NbNi2 in Fd-3m, #227; MACE-MPA-0 (machine-learned potential) (remark: without LO-TO splitting); highest zone-center phonon frequency: 361 cm-1
AsB4PSb2 in Amm2, #38, -1.5% biaxial strain in the (010) plane; r²SCAN (remark: without LO-TO splitting); highest zone-center phonon frequency: 718 cm-1
Al4O10TiZr in Amm2, #38; GGA-PBEsol; theoretical band gap: 3.19 eV
Sr2Cd2In6O12Te in Fmm2; r²SCAN+D3(BJ)-ATM; theoretical band gap: 1.29 eV